Computed values

At the r2SCAN+rVV10 level, P63/mmc Re(10-10) on Cmc21 Bi2SiO5(110) (remark: this method failed a lab check: work of separation) shows a work of separation of 1.85 J/m².
According to r2SCAN+rVV10, rhombohedral AgScO2(01-12) with an orthorhombic Cu2GeTe3(010) overlayer (remark: this method failed a lab check: work of separation) has a work of separation of 0.42 J/m².
At the r2SCAN+rVV10 level, In(101) deposited on rock salt-structured SrO(001) (remark: this method failed a lab check: a work of adhesion's change between two substrates) shows a work of separation of 0.72 J/m², a work of adhesion (at most twice the metal's surface energy) of 0.72 J/m² and a contact angle of 67 degrees.
At the r2SCAN+rVV10 level, Co(0001) deposited on Sr-terminated orthorhombic perovskite-structured SrHfO3(101) (remark: this method failed a lab check: a work of adhesion's change between two substrates) shows a work of separation of 1.54 J/m², a work of adhesion (at most twice the metal's surface energy) of 1.54 J/m² and a contact angle of 113 degrees.
According to r2SCAN+rVV10, cubic GaP(110) with a hexagonal WS2(0001) overlayer has a work of separation of 0.26 J/m², a shortest distance across of 3.40 Å and an interface dipole of 0.00 eV.
At the r2SCAN+rVV10 level, R-3c Zr3O(10-11) on I4/mmm MoSi2(101) shows a work of separation of 3.65 J/m², a shortest distance across of 2.49 Å and a contact potential of -1.90 eV.
At the r2SCAN+rVV10 level, cubic ZrRu(110) with a MgCu2-type ScNi2(100) overlayer shows a work of separation of 3.80 J/m², a shortest distance across of 2.47 Å and a contact potential of 0.08 eV.
At the r2SCAN+rVV10 level, cubic perovskite KMgH3(100) with a tetragonal ZrSiSe(001) overlayer (remark: this method failed a lab check: work of separation) shows a work of separation of 0.22 J/m².
At the r2SCAN+rVV10 level, cubic MgRh2O4(100) with an orthorhombic SrZrO3(010) overlayer shows a work of separation of 2.24 J/m², a shortest distance across of 2.01 Å and an interface dipole of -0.94 eV.
According to r2SCAN+rVV10, P63/mmc Tc(0001) on F-43m VFeSb(110) (remark: this method failed a lab check: work of separation) has a work of separation of 4.25 J/m².
According to r2SCAN+rVV10, trigonal ZrS2(0001) with a monoclinic TaSb2(10-1) overlayer (remark: this method failed a lab check: work of separation) has a work of separation of 0.28 J/m².
At the r2SCAN+rVV10 level, cubic ZnTe(110) with a MgCu2-type YNi2(110) overlayer (remark: this method failed a lab check: work of separation) shows a work of separation of 2.07 J/m².